A (110) slab of chalcopyrite CuInSe2 (film 8.3 angstroms in thickness) was studied in DFT (PBE), where its conduction band minimum below the vacuum level equals 4.41 eV. Experimentally, CuInSe2 (chalcopyrite, I-42d) has an electron affinity of 4.58 eV (300 K).
Within DFT (PBEsol), TiSiC2 (P3m1, No. 156) (remark: without LO-TO splitting) is found to have a top zone-centre optical mode of 722 1/cm.
ZrVC2 (R-3m) was studied in r2SCAN meta-GGA, where its unit-cell parameter a equals 3.140 Å, its c-axis lattice parameter equals 15.33 Å, its ρ equals 6.324 g/cm³, its mean NN distance equals 2.182 Å and its minimum atomic pair distance r_min equals 2.143 Å.
Cs3Rb3Cl3IBr2 (Cmm2) was studied in DFT (PBEsol), where its ε_∞ (isotropic average) equals 3.055.